Calculated properties

| Compound | System | Functional | Isotropic hyperfine parameter a for ¹¹B [MHz] | Axial part b of the boron-11 hyperfine tensor (where A∥ = a + 2b) [MHz] | ¹¹B nuclear quadrupole coupling eQV_zz/h [MHz] | net spin within the atom's Voronoi cell [electrons] |
|---|---|---|---|---|---|---|
| h-BN | B-on-N antisite defect (B_{N}), at the measured lattice, charge -1, spin 1/2, about C3v symmetry, nucleus: B with 3 N at 1.45 Å, 2.87 Å from the atom with the most spin | DD-PBE0 on HSE06 geometries | -1.65 | 0.82 | 3.76 | 0.020 |